Calculated properties

Q: What does r²SCAN with the gap of HSE06, with independent particles give for orthorhombic lead hafnium sulfide (PbHfS3) [Pnma]?
A: The optical constant k of the film at 193 nm is 2.05 and the index of refraction of the film at 193 nm is 2.00.

Q: What does r²SCAN, with independent particles give for tetragonal intermetallic Cu4Al7 [I4/mmm]?
A: The optical constant k of the film at 193 nm is 2.09 and the index of refraction of the film at 193 nm is 0.64.

Q: What does r²SCAN with the gap of HSE06, with independent particles give for monoclinic zinc ruthenium oxide (ZnRuO4) [P2/c]?
A: The optical constant k of the film at 193 nm is 1.19 and the index of refraction of the film at 193 nm is 2.18.

Q: What does r²SCAN, with independent particles give for tetragonal intermetallic FeCo3Al2 [P4/mmm]?
A: The optical constant k of the film at 193 nm is 1.98, the index of refraction of the film at 193 nm is 2.10 and the thickness for OD 3 at 193 nm is 53 nm.

Task: estimate the r²SCAN+rVV10, with independent particles result for hexagonal manganese germanide (Mn5Ge3) [P63/mcm].
Answer: optical constant k of the film at 193 nm 2.13, index of refraction of the film at 193 nm 2.05 and thickness for OD 3 at 193 nm 49 nm

Q: What does r²SCAN, with independent particles give for orthorhombic molybdenum manganese boride (MoMn2B4) [Immm]?
A: The optical constant k of the film at 193 nm is 2.17 and the index of refraction of the film at 193 nm is 2.25.

Task: estimate the r²SCAN+U with the gap of HSE06, with independent particles result for GdVO3 [Pnma].
Answer: optical constant k of the film at 193 nm 0.47 and index of refraction of the film at 193 nm 2.58

Q: What does r²SCAN with the gap of HSE06, with independent particles give for Kurrol's salt (sodium metaphosphate) [P21/c]?
A: The optical constant k of the film at 193 nm is 0.00 and the index of refraction of the film at 193 nm is 1.64.

Task: estimate the r²SCAN, with independent particles result for orthorhombic vanadium nickel silicide (VNiSi) [Pnma].
Answer: optical constant k of the film at 193 nm 1.92, index of refraction of the film at 193 nm 1.89 and thickness for OD 3 at 193 nm 55 nm

Q: What does r²SCAN, with independent particles give for tetragonal magnesium cobalt iridium boride (Mg2CoIr5B2) [P4/mbm]?
A: The optical constant k of the film at 193 nm is 1.83, the index of refraction of the film at 193 nm is 1.78 and the thickness for OD 3 at 193 nm is 59 nm.

Q: What does r²SCAN, with independent particles give for rhombohedral calcium carbide (CaC6) [R-3m]?
A: The optical constant k of the film at 193 nm is 0.48 and the index of refraction of the film at 193 nm is 1.41.

Task: estimate the r²SCAN+rVV10, with independent particles result for rhombohedral cadmium tin bismuth antimonide (CdSnBiSb) [R3m].
Answer: optical constant k of the film at 193 nm 1.93 and index of refraction of the film at 193 nm 0.82